Computed values

Ga₂Al₂BN₅ [R3m, #160] by r²SCAN+rVV10 => electron effective mass m* 0.42 m₀
Cs2SbOF5 [I4mm] by LDA => atomic volume 19.9 Å^3/atom
bromine pentafluoride [Cmc2₁, #36] by HSE06+D3(BJ) => calculated energy gap 5.80 eV
MnAuNi [I4mm, #107] by SCAN (remark: not the ground state) => net magnetization 1.52 μ_B/atom